| Crystal | Symmetry | System | Method | Remark | Result |
|---|---|---|---|---|---|
| a regular Ga-O bond near the interface of Al2O3 on In0.5Ga0.5As(110) | - | 0.0 Å into the amorphous Al2O3 from interface 1, the upper (110) face of In0.5Ga0.5As against Al2O3, total charge 0, reaction: Ga-O + H2 → Ga-H + H-O | r²SCAN + transition-state theory with a kT/h prefactor | one path at one site in one model; not checked against measurements | log₁₀ of the forward reaction rate (s⁻¹) including zero-point energy at 125 °C 5.3; log₁₀ of the forward reaction rate (s⁻¹) including zero-point energy at 400 °C 8.7 |
| amorphous In-Zn mixed oxide with a molar In-to-Zn ratio of 1:5 | - | O atom (neighbours Zn at 1.88 Å (which has 3 O), Zn at 2.03 Å (4 O), Zn at 2.03 Å (5 O), In at 2.15 Å (6 O)), defect-free quenched configuration #6 | LAK ΔSCF on r²SCAN geometries | not checked against measurements; a learned potential made the glass | O 1s core-level shift (CLS) from the mean O binding energy in the pristine film -0.02 eV |
| InGaZnO4 (amorphous, low density, 4.75 g/cm³) | - | O atom (neighbours Zn at 1.89 Å (which has 4 O), In at 2.06 Å (5 O), In at 2.10 Å (5 O)), pristine structure from quench run 5, 1 eV line broadening, absolute energy scale set by the measured peak of ZnO | r²SCAN with half a core hole | such values missed their lab check; a learned potential made the glass | oxygen K-edge XAS onset (0.25 Mb cross-section threshold) 531.43 eV; spectral centroid Ec of the oxygen K-edge absorption in the range 528 to 548 eV 538.44 eV; O K-edge XANES peak energy (peak 1 of 3) 533.6 eV; O K-edge absorption peak energy (2nd of 3 peaks) 536.2 eV; oxygen K-edge NEXAFS peak position (3rd peak out of 3) 538.3 eV |
| the transition state of the gas-phase reaction MoH2Cp2 + Si(CH3)(OSiH3)3 → MoH2(CH3)Cp + Si(OSiH3)3(cyclo[CHCHCHCHCH]) | - | singlet path, step 1 of 2; second reactant: a molecular model of a methyl; surface modeled: a low-k organosilicate | ωB97X-D3(BJ) | - | Si–C separation for the bond created by the reaction 3.01 Å; Si-C Mayer bond order (bond formed by the reaction) 0.07 |
| dissociation of adsorbed cyclo[CH(SiI2)CHCHCHCH] into adsorbed Cp and adsorbed SiI2 on Ni/Si-terminated NiSi(010), with axes b < a < c | - | - | rev-vdW-DF2 | not checked against measurements; a bond is so stretched that an adsorbate may be little more than its pieces | reaction energy with each species adsorbed separately -0.24 eV |
| undercoordinated Ge site (one dangling bond, three bonds to Ge) occupied by B instead of Ge near the interface between a film of HfO2 and its Ge(001) substrate | - | depth 0.6 Å in the Ge, lower (001) face against HfO2, interface 2 | HSE06 | one site in one model; shallow levels aren't counted | equilibrium charge state at EF = E_VBM of Ge 0.00 e; q(EF = EC), Ge -1 e |
| beta-Ga2O3 | C2/m, no. 12 | defect pair of a C substitutional on O and a Si substitutional on Ga, charge 0, at a 3-fold site of O and a 4-fold site of Ga, C1 symmetry, local vibrational mode: the highest of 4, shared by the defect's C and Si | r²SCAN | - | kinetic energy distribution (KED) fraction for the C atom in the defect 0.76; kinetic energy distribution (KED) fraction for the Si atom in the defect 0.22 |
| an extra S atom in amorphous Ru50Ta50 | - | in one cell, at the highest saddle of the easiest endless path, with nearby atoms Ru 2.25, Ta 2.30, Ta 2.35, Ta 2.37, Ru 2.38, Ta 2.71 Å away, without zero-point energy | RPBE on rescaled r²SCAN geometries | not checked against measurements; for H in metallic glasses such barriers are mostly above the measured ones; a learned potential made the glass | Ea per atom for permeation from triplet S2(g) 0.78 eV; diffusion barrier 2.45 eV |
| amorphous phase of In-Ga-Zn-O with 3:1:2 cation stoichiometry | - | In atom (bonded to 7 O; to 5 O without the defect; 2.85 Å from the defect) at interstitial H (charge +1; as a hydroxyl; nearest metals Zn at 2.5 Å, In at 2.5 Å, In at 2.8 Å, In at 2.9 Å and Ga at 2.9 Å) | LAK on r²SCAN geometries | such values missed their lab check, which had only other elements; a learned potential made the glass | ¹¹⁵In quadrupolar coupling constant C_Q -463 MHz |
| gas-phase ligand exchange Ni(acac)2 + Al(CH3)3 → Ni(acac)(CH3) + Al(acac)(CH3)2 | - | acac: acetylacetonate | ωB97M-V//ωB97X-D3(BJ) | not checked against measurements; a ground state's spin is unsure | enthalpy of the transition state at 298 K relative to the separated reactants for step 2 of 2 on the triplet pathway -56.9 kJ/mol |
| bare iridium (111) substrate | - | band of the antisymmetric Si-C stretch of CH3 bonded to Si (mixed with the rock of CH3 bonded to Si; 2 modes per cell) at the reacting site before the step SiMe3* → SiMe2* + Me* (earlier: SiMe3(NMe2) dissociates at its bond to NMe2), slab model with a cell area of 1.0 nm² | r²SCAN+rVV10 | such values missed their lab check in r2SCAN+rVV10 | mean harmonic wavenumber weighted by IR intensity 662 cm⁻¹; harmonic frequency with H replaced by D 526 cm⁻¹ |
| ScAl3 | Pm-3m, no. 221 | substitutional Mo on the Sc sublattice at an anti-phase boundary on (111), shift vector (1/2)[1-10], taking its bulk site as zero | RPBE on rescaled r²SCAN geometries (VASP) | not checked against measurements; the reference site may not be converged | E_site at d = 1.2 Å from the fault center (neighbors: 11 Al, 1 Sc) -0.720 eV; site energy at 3.5 Å from the fault center with 12 Al neighbors -0.163 eV |
| ZnTe (F-43m) with N on 3.12% of the Te sites (5.6×10²⁰ cm⁻³) | - | periodic array of neutral dopants, at the undoped r2SCAN+rVV10 lattice | r²SCAN | not checked against measurements | average linear lattice strain if the cell were allowed to relax -0.843 %; dopant lattice expansion coefficient β = (Δa/a)/N -15.16 Å^3; calculated lattice-strain contribution to the doping-induced band gap change 0.130 eV |
| amorphous phase of In-Ga-Zn-O with 1:3:6 cation stoichiometry | - | Zn atom (bonded to 4 O at 1.93 to 2.02 Å) (the higher in coupling of 2 such), defect-free quenched configuration #7 | HSE06 on r²SCAN geometries | such values missed their lab check; a learned potential made the glass | ⁶⁷Zn quadrupolar coupling constant C_Q 16.8 MHz |
| BN | F-43m | Au on B's site | DD-RSH-CAM | - | nearest-neighbor Au-N distance (charge state +2) 1.89 Å; Au dopant offset from the lattice site at q = +2 0.01 Å; nearest-neighbor Au-N distance (charge state +1) 1.92 Å; Au dopant offset from the lattice site at q = +1 0.01 Å; nearest-neighbor Au-N distance (charge state 0) 1.92 Å; Au dopant offset from the lattice site at q = 0 0.09 Å |
| adsorbate-free Co(0001) surface | - | ordered monolayer of the alkyne C8H6 (R-C≡CH → RCC* + ½ H2, R = phenyl), 3.17 molecules/nm², 1 per cell | r²SCAN+rVV10 on rev-vdW-DF2 geometries | not checked against measurements | SAM formation energy per molecule vs the unfunctionalized surface and gas-phase precursor (negative if exothermic) -2.36 eV; work function of the bare surface 5.10 eV |
| reaction Al(CH3CH(CH2)CH3)2* + ZrCp2Cl2* → Al(CH3CH(CH2)CH3)2Cl* + ZrCp2Cl* on Al-terminated D023-ZrAl3(110) | - | - | optB88-vdW//rev-vdW-DF2 | the same calculation in rev-vdW-DF2 missed its lab check | energy barrier measured from the isolated adsorbed reactants 0.54 eV |
| clean h-La2O3(0001) surface | - | band of the rock of CH3 bonded to N (mixed with the antisymmetric N-C stretch of CH3 bonded to N; the 3rd highest in wavenumber of 4 such; one mode per cell) at the reacting site after the step SiMe3(NMe2) → SiMe3* + NMe2*, slab model with a cell area of 1.2 nm² | rev-vdW-DF2 | such values missed their lab check in r2SCAN+rVV10; the product may have lower forms | harmonic frequency ω 1027 cm⁻¹ |
| wurtzite GaN with 4.17% of the anions replaced by As | - | Ga48N46As2 cell at its equilibrium lattice parameters | HSE06 | this method missed its lab check | calculated VBM–CBM gap (counting any defect levels) 2.54 eV |
| orthorhombic (oIII, Pca2_1) ZrO2 with 1.56% of its oxygen sites left vacant without charge compensation | - | (111) film, -2% biaxial strain, Zr32O63 supercell, uniform switching with O crossing the cation planes via Pbcm | r²SCAN+rVV10 | this method missed its lab check; real films switch at far lower fields | intrinsic coercive field from the maximum slope of the switching path, forward 12.1 MV/cm; intrinsic Ec from the steepest slope of the path (backward) 12.1 MV/cm |
| 4H-SiC | P63mc, no. 186 | Zn substitutional on Si, 4H, hex. Si site, net charge -1, 1 unpaired spin, 1E+20 defects/cc, excl. free-carrier scattering, orientation avg. | r²SCAN + T-matrix and Boltzmann transport | this method missed its lab check on dopants that give free carriers; leaves out scattering by the defect's spin or reorientation; rough, as its electronic state depends on the k-points | phonon thermal conductivity at room temperature with the defect's mass mismatch but unchanged force constants 248 W/mK |
| amorphous In-Ga-Zn oxide (In:Ga:Zn = 3:2:1) | - | O atom (bonded to 2 In, 1 Ga and 1 Zn at 1.93 to 2.21 Å), defect-free, quenched sample 5 | HSE06 on r²SCAN geometries | such values missed their lab check; a learned potential made the glass | ¹⁷O quadrupole coupling C_Q (eQV_zz/h) 2.88 MHz |
| a-Al2O3 with OH coverage of 7.2 nm⁻² | - | C atom (in a molecule with no bond to the surface; bonded to H, 2 C and Ru; C-C 1.43 to 1.51 Å, C-Ru 2.24 Å; one of 2 alike) of intact adsorbed tricarbonyl(1,3-cyclohexadiene)ruthenium, adsorption density 0.90 nm⁻² | r²SCAN ΔSCF on r²SCAN+rVV10 geometries | its lab check passed, but had no case like this; one small patch, and a learned potential made the glass; the surface is metastable, as it has a lower form | C 1s BE (vs. E_vac of the adsorbate-free surface, one-point calibration to experiment) 289.89 eV |
| MoC | P-6m2, no. 187 | Os diffusing by the vacancy mechanism, substitutional on the Mo site, paired with V_Mo | optB86b-vdW on r²SCAN geometries | the same calculation in r2SCAN missed its lab check | activation energy of diffusion at a fixed vacancy concentration 3.16 eV |
| gas-phase reaction Mo(N(CH3)2)4 + Si(NH2)4 → Mo(N(CH3)2)3(NH2) + Si(NH2)3(N(CH3)2) | - | second reactant: a molecular model of an amino group; surface modeled: silicon nitride | ωB97X-D3(BJ) | - | S(TS) − ΣS(isolated starting reactants) at 298 K and 1 bar for step 1 of 2 on the singlet path -198.6 J/(mol K); zero-point energy contribution to the transition-state enthalpy relative to the separated reactants (singlet pathway, step 1 of 2) 9.3 kJ/mol |
| amorphous Ga-Zn mixed oxide with a molar Ga-to-Zn ratio of 2:1 | - | Zn atom (neighbours O at 1.87, 1.89 and 1.91 Å; nearest metal Ga at 2.91 Å; 3.47 Å from the defect) at an O vacancy (charge +2; the missing O was bonded to 3 Ga; nearest metals Ga at 1.9 Å, Ga at 1.9 Å, Ga at 2.1 Å, Ga at 3.2 Å and Zn at 3.5 Å) | LAK ΔSCF on r²SCAN geometries | not checked against measurements; a learned potential made the glass; includes a lasting rearrangement of the glass; without the cell's charged background, about 0.2 eV higher per unit of positive charge | Zn 2p core-level shift (CLS) from the mean Zn binding energy in the pristine film 0.65 eV |
| reaction Nb(Cp)* → Nb(cyclo[CCHCHCHCH])* + H* on Si-terminated NbSi2(10-12) precovered with 15.6 Si per nm² | - | periodic surface cell of 1.53 square nanometres | harmonic transition-state theory on optB88-vdW//rev-vdW-DF2 | the same calculation in rev-vdW-DF2 missed its lab check on clean surfaces' barriers; the surface itself rearranges; the layer rearranges into a lower form than its reference; an adsorbed state may be short-lived; the layer has a lower arrangement that the search missed; the saddle has no imaginary mode on a rigid slab; counts from the reactant's rearranged layer; the layer is metastable; the barrier may be too low, as DFT didn't follow the whole path; the saddle is mainly another motion than the bond's breaking; may be too fast, as any rise to the separated fragments isn't counted | 200 °C forward rate constant, log10(k/s⁻¹) -3.8; 300 °C forward rate constant, log10(k/s⁻¹) -1.0; 400 °C forward rate constant, log10(k/s⁻¹) 0.9 |
| zinc-blende GaAs | F-43m, no. 216 | defect pair of a Sn substitutional on Ga and a Ga monovacancy, N↑ − N↓ equivalent to 2 μB at q = 0 and 1 μB at q = -1 | HSE06 | the carrier changes its orbital on the way; from an extrapolated curve; such barriers missed their lab check, and real ones can be far lower | Eb,n (classical, CC diagram, q = 0 before capture) 1.27 eV; classical barrier for hole capture at charge state -1 (configuration-coordinate diagram) 0.10 eV |
| hydroxylated monoclinic-phase ZrO2 (-111), bridging OH density 4.5 per nm² | - | ordered monolayer of the aminosilane C10H17NSi (O-H* + R-SiMe2(NMe2) → O-SiMe2R* + HNMe2, R = phenyl), 2.25 molecules/nm², 1 per cell | rev-vdW-DF2 | this kind of calculation missed its lab check; such changes were mostly too negative | coating-induced vacuum level shift without band bending -0.47 eV |
| amorphous In-Ga-Zn oxide (In:Ga:Zn = 3:1:1) | - | O atom (bonded to 3 In and 1 Zn; 2.46 Å from the defect) at an O vacancy holding two H (charge 0; as two H on metals; the missing O was bonded to 1 In and 2 Ga; nearest metals Ga at 2.0 Å, Ga at 2.2 Å, In at 2.7 Å, In at 3.4 Å and In at 3.6 Å) | r²SCAN | not checked against measurements; a learned potential made the glass; with the core hole its sign may differ | initial-state O 1s core-level shift (CLS) from the mean O binding energy in the defect-free film -0.29 eV; initial-state contribution to the O 1s binding energy shift, referenced to the same atom with no defect present -0.16 eV |
| dimerized 2×1 (100) surface of Si0.5Ge0.5 with one hydrogen atom chemisorbed on each dimer atom | - | band of the bend of SiH bonded to three Ge (2 modes per cell) at the reacting site before the step Si-H* + Hf(NEtMe)4 → Si-Hf(NEtMe)3* + HNEtMe, slab model with a cell area of 1.2 nm² | PBEsol | not checked against measurements; one random arrangement of the alloy; rough, from few k-points | IIR per cell (in-plane, x + y) 880 km/mol |
| V_O–NH complex near the a-SiO2/β-Ga2O3(-201) interface | - | 1.0 Å on the β-Ga2O3 side of interface 1 | HISS | one site in one model; a metastable level in HSE06; the passivant doesn't stay bonded at the defect; includes a wider rearrangement of the stack; an unsure charge correction; the same calculation in HSE06 missed its lab check | (+6/+5) CTL referenced to the VBM of β-Ga2O3 2.23 eV; (+5/+4) CTL referenced to the VBM of β-Ga2O3 4.42 eV |